{"formula": "In_Ta in a-Ta₇₅Si₂₅", "case": "mean over sites", "xc": "PBEsol on r2SCAN geometries", "remark": "not checked against measurements; a learned potential made the glass; only 1 site gave a value; sites were chosen for an easy hop of the host's atom", "barrier to jump into a neighbouring Ta vacancy [eV]": 0.17, "vacancy-hop activation energy relative to Ta self-diffusion (migration barrier difference minus binding energy) [eV]": -0.71}
{"formula": "Ag_Ta in a-Ta₃₉Al₁₄N₄₇", "case": "mean over sites", "xc": "RPBE on r2SCAN geometries", "remark": "not checked against measurements; a learned potential made the glass; some hops don't start from their lowest state; sites were chosen for an easy hop of the host's atom", "barrier to jump into a neighbouring Ta vacancy [eV]": 0.40}
{"formula": "Be_Ta in a-Ni₅₀Ta₅₀", "case": "mean over sites", "xc": "PBEsol on r2SCAN geometries", "remark": "not checked against measurements; a learned potential made the glass; only 2 sites gave a value; sites were chosen for an easy hop of the host's atom", "barrier to jump into a neighbouring Ta vacancy [eV]": 0.38}
{"formula": "La_Ta in a-Ta₇₅Si₂₅", "case": "mean over sites", "xc": "r2SCAN", "remark": "not checked against measurements; a learned potential made the glass; only 1 site gave a value; sites were chosen for an easy hop of the host's atom", "barrier to jump into a neighbouring Ta vacancy [eV]": 0.14}